Simulation summary

zinc-blende Si0.5Ge0.5 (space group F-43m, cubic), pair made of a silicon vacancy defect and a substitutional boron impurity at the germanium site, an ordered alloy, charge -1, spin 1, about C3v symmetry, nucleus: Si with 4 Ge at 2.40 to 2.42 Å, 2.42 Å from the atom with the most spin, mean of 3 alike / HSE06 (remark: the ground state is unsure) / net spin on the atom (in its Voronoi cell) 0.029 electrons / net s spin on the atom (in its PAW sphere) 0.001 electrons / net p spin on the atom (in its PAW sphere) 0.005 electrons / net d spin on the atom (in its PAW sphere) 0.002 electrons
beta-silicon nitride, substitutional chromium impurity at the silicon site, charge 0, spin 1, about Cs symmetry, nucleus: Si with 4 N at 1.73 to 1.74 Å, 3.12 Å from the atom with the most spin, mean of 2 alike / PBEsol on HSE06 geometries / net spin on the atom (in its Voronoi cell) 0.009 electrons
3C-silicon carbide (space group F-43m, cubic), hydrogen interstitial, 3C polytype, charge 0, spin 1/2, about Cs symmetry, nucleus: C with 4 Si at 1.88 to 1.89 Å, 3.56 Å from the atom with the most spin, mean of 3 alike / r²SCAN on HSE06 geometries (remark: this charge is never the stable one; the cell is far too small for this state) / net spin on the atom (in its Voronoi cell) 0.004 electrons
diamond cubic Si (space group Fd-3m), Co on Si's site, charge -1, spin 1, about Cs symmetry, nucleus: Si with 4 Si at 2.35 to 2.36 Å, 5.93 Å from the atom with the most spin, mean of 4 alike / r²SCAN on HSE06 geometries / net spin on the atom (in its Voronoi cell) 0.017 electrons
hexagonal La2O3 (space group P-3m1), Al on La's site, charge -1, spin 1/2, about Cs symmetry, nucleus: La with 7 O at 2.41 to 2.94 Å, with the most spin, mean of 2 alike / r²SCAN on HSE06 geometries (remark: the cell is far too small for this state) / net spin on the atom (in its Voronoi cell) 0.114 electrons
monoclinic hafnium oxide (space group P2_1/c, monoclinic), copper interstitial, charge 0, spin 1/2, about C1 symmetry, nucleus: Hf with 7 O at 2.04 to 2.29 Å, 4.29 Å from the atom with the most spin / DD-PBE0 on HSE06 geometries (remark: this charge is never the stable one) / net spin on the atom (in its Voronoi cell) 0.019 electrons
low quartz (silica), pair made of interstitial oxygen and interstitial oxygen, charge +1, spin 1/2, about C2 symmetry, nucleus: Si with 4 O at 1.59 to 1.64 Å, 2.82 Å from the atom with the most spin, mean of 2 alike / PBEsol on HSE06 geometries / net spin on the atom (in its Voronoi cell) 0.002 electrons
sinoite (disilicon dinitride oxide), pair made of the hydrogen interstitial and a nitrogen vacancy defect, charge +1, spin 1/2, about C1 symmetry, nucleus: Si with 1 O at 1.60 Å and 2 N at 1.69 to 1.71 Å, with the most spin / DD-PBE0 on HSE06 geometries (remark: this charge is never the stable one) / net spin on the atom (in its Voronoi cell) 0.258 electrons
ordered Hf0.5Zr0.5O2 (space group Pc, monoclinic), pair made of the hydrogen interstitial and the hydrogen interstitial, polar orthorhombic phase, Hf and Zr in alternate (001) planes, charge -1, spin 1/2, about C1 symmetry, nucleus: Zr with 1 H at 2.10 Å and 7 O at 2.10 to 2.37 Å, with the most spin / DD-PBE0 on HSE06 geometries (remark: this charge is never the stable one) / net spin on the atom (in its Voronoi cell) 0.225 electrons
rutile (titanium dioxide), substitutional copper impurity at the titanium site, charge -1, spin 1, about D2h symmetry, nucleus: Ti with 6 O at 1.90 to 1.99 Å, 2.92 Å from the atom with the most spin, mean of 2 alike / r²SCAN on HSE06 geometries / net spin on the atom (in its Voronoi cell) -0.005 electrons
rutile tin dioxide, tin vacancy defect, charge -2, spin 1, about Ci symmetry, nucleus: Sn with 6 O at 2.06 to 2.08 Å, 3.57 Å from the atom with the most spin, mean of 2 alike / DD-PBE0 on HSE06 geometries (remark: this charge is never the stable one) / net spin on the atom (in its Voronoi cell) -0.001 electrons
wurtzite ZnO (space group P63mc), F on O's site next to a vacancy of Zn, charge 0, spin 1/2, about C1 symmetry, nucleus: F with 3 Zn at 2.04 to 2.06 Å, part of the defect, 3.65 Å from the atom with the most spin / r²SCAN on HSE06 geometries / net spin on the atom (in its Voronoi cell) 0.000 electrons
C (space group Fd-3m), Cl on C's site, charge -2, spin 1/2, about Cs symmetry, nucleus: C with 4 C at 1.54 to 1.56 Å, 2.55 Å from the atom with the most spin, mean of 2 alike / r²SCAN on HSE06 geometries / net spin on the atom (in its Voronoi cell) 0.010 electrons